Calculated properties

At the r2SCAN level, C₁₆H₉NO₂S (P1̄) shows a r2SCAN band gap without spin-orbit coupling of 2.39 eV. At the r2SCAN level, WAs2O8 (C2/m) shows a r2SCAN band gap without spin-orbit coupling of 3.00 eV. According to r2SCAN, the radium platinum oxide RaPtO₃ (P6₃mc) has a r2SCAN band gap without spin-orbit coupling of 2.38 eV. According to r2SCAN, C₆H₁₄MgN₈O₁₄ (P1̄) has a r2SCAN band gap without spin-orbit coupling of 2.55 eV.